Calculated properties

r2SCAN+rVV10 run on PtSSe5Sn2 [P3m1, #156], pressurized to 4 GPa (remark: without LO-TO splitting) finished: highest phonon wavenumber at q = 0 (without LO–TO splitting) = 316 cm-1
r²SCAN run on GaGeKS4 [I-4, #82] finished: orientationally averaged electronic relative permittivity ε_r,∞ = 4.501, directionally averaged long-wavelength refractive index = 2.122, birefringence n_∥ − n_⊥ relative to the optic axis = -0.059
GGA-PBEsol run on Cs2MoO2S2 [C2/c, #15], (001) plane strained biaxially by -3.6%, remaining dimensions unchanged (remark: without LO-TO splitting) finished: highest phonon wavenumber at q = 0 (without LO–TO splitting) = 879 cm-1
r²SCAN run on ordered Pb2MgS1.5Se1.5 [C2/m, #12] finished: calculated E_g (direct) = 0.940 eV